formula  symmetry  system  theory  remark  result
ordered Ba0.25Sr0.75TiO3  I4mm  Va_{Ti}, at the chemical potential limit most favorable to the defect  r2SCAN with HSE06 band edges  further charges may be stable; By its imaginary polar vibration the perfect crystal would distort at 0 K, and these numbers are for the undistorted form  ΔE_f(q = +2) with the Fermi energy at the VBM 3.38 eV; ΔE_f(q = +1) with the Fermi energy at the VBM 4.03 eV; ΔE_f(q = 0) with the Fermi energy at the VBM 5.12 eV; ΔE_f(q = -1) with the Fermi energy at the VBM 6.26 eV; ΔE_f(q = -2) with the Fermi energy at the VBM 7.94 eV; ΔE_f(q = -4) with the Fermi energy at the VBM 9.34 eV
C12H12CdCl2N2O2  P-1  Va_{H}, 2i site at (0.08, 0.91, 0.7), in equilibrium with the host's decomposition products  r2SCAN+rVV10 with HSE06 band edges  -  ΔE_f(q = +1) with the Fermi energy at the VBM 0.27 eV; ΔE_f(q = 0) with the Fermi energy at the VBM 2.36 eV; ΔE_f(q = -1) with the Fermi energy at the VBM 5.07 eV
Sr2(NO3)(OH)3  P-62m  O_{i}, μ_i fixed by the host's decomposition phases  r2SCAN with HSE06 band edges  -  ΔE_f(q = +2) with the Fermi energy at the VBM 1.33 eV; ΔE_f(q = +1) with the Fermi energy at the VBM 0.77 eV; ΔE_f(q = 0) with the Fermi energy at the VBM 1.83 eV; ΔE_f(q = -1) with the Fermi energy at the VBM 5.62 eV; ΔE_f(q = -2) with the Fermi energy at the VBM 8.75 eV
Cd2OSe  I-42d  Co_{Cd}, at the chemical potential limit most favorable to the defect  r2SCAN with HSE06 band edges  -  ΔE_f(q = +2) with the Fermi energy at the VBM 0.33 eV; ΔE_f(q = +1) with the Fermi energy at the VBM -0.13 eV; ΔE_f(q = 0) with the Fermi energy at the VBM 0.49 eV